Simulation summary

compound & space group & method & remark & energy of formation [eV/atom] \\
\hline
CrV & Fd$\bar{3}$m, cubic & optB86b-vdW & doubtful: it includes the strain energy of another functional's geometry & -0.1 \\